Formula, System, Theory, Remark, Result
reaction Ru(Me-amd)2(CO)* → Ru(Me-amd)(CO)* + Me-amd* on Ru(10-15), "Me-amd: N,N'-dimethylacetamidinate", r²SCAN+rVV10//rev-vdW-DF2, "the same calculation in rev-vdW-DF2 missed its lab check; the barrier may be too low, as DFT didn't follow the whole path", forward activation barrier from the adsorbed reactant 0.02 eV
"loss of one H atom from adsorbed CH₃CC to the W(110) surface, leaving CH₂CC* and H*", -, optB88-vdW//rev-vdW-DF2, the same calculation in rev-vdW-DF2 missed its lab check, forward activation barrier from the adsorbed reactant 0.80 eV
reaction IrO(EtCp)* → IrO* + (EtCp)* on Ir(111), -, RPBE//rev-vdW-DF2, a much lower path may exist; DFT didn't follow the whole path, forward activation barrier from the adsorbed reactant 1.45 eV
the reaction BH3* → BH2* + H* on Rh(211), -, optB88-vdW//rev-vdW-DF2, the same calculation in rev-vdW-DF2 missed its lab check, forward activation barrier from the adsorbed reactant 0.18 eV; transition-state energy referenced to the vapor-phase reactant -2.33 eV
"loss of one I atom from adsorbed MoI₂ to the Mo(110) surface, leaving MoI* and I*", -, optB88-vdW//rev-vdW-DF2, the same calculation in rev-vdW-DF2 missed its lab check; a bond is so stretched that an adsorbate may be little more than its pieces, forward activation barrier from the adsorbed reactant 0.40 eV
surface dissociation step CH₃CH(CH₃)NCCH₃* + * → CH₃CH(CH₃)NCCH₂* + H* on Ni/Si-terminated NiSi(111), -, optB88-vdW//rev-vdW-DF2, the same calculation in rev-vdW-DF2 missed its lab check, forward activation barrier from the adsorbed reactant 1.20 eV
the reaction SiH* → H* + Si* on Si-terminated C54-TiSi2(111), -, rev-vdW-DF2, this method missed its lab check, forward activation barrier from the adsorbed reactant 0.40 eV
reaction Al(CH3)3* → Al(CH3)2* + CH3* on Al-terminated RuAl(100) precovered with 2.8 CH3 per nm², cell cross-section 1.07 nm^2, RPBE//rev-vdW-DF2, -, "forward activation barrier from the adsorbed reactant 0.95 eV; transition-state energy referenced to the vapor-phase reactant 0.54 eV; change in transition-state energy from the clean surface, with both energies relative to the gas 0.24 eV"
dissociation of CH₃Br* into CH₃* and Br* on Si-terminated hexagonal MoSi₂(101̄1), -, RPBE//rev-vdW-DF2, -, forward activation barrier from the adsorbed reactant 0.98 eV; transition-state energy referenced to the vapor-phase reactant 1.08 eV
reaction Mo((CH3)3CN)2(N(CH3)2)2(NH3)* → Mo((CH3)3CN)2(N(CH3)2)(NH3)* + N(CH3)2* on Mo/N-terminated β-Mo2N(001), -, r²SCAN+rVV10//rev-vdW-DF2, the same calculation in rev-vdW-DF2 missed its lab check; the program warned about an electronic state, forward activation barrier from the adsorbed reactant 0.85 eV
AlH₂F_ads → AlH₂_ads + F_ads on aluminum-terminated Al₃Ta(110), -, rev-vdW-DF2, this method missed its lab check; the top lies below the separated reactants or products, forward activation barrier from the adsorbed reactant 0.61 eV; transition-state energy referenced to the vapor-phase reactant -1.42 eV
CCHNC* dissociation into CHC* and CN* on the Co/Si-terminated CoSi(100) surface, -, rev-vdW-DF2, this method missed its lab check, forward activation barrier from the adsorbed reactant 0.99 eV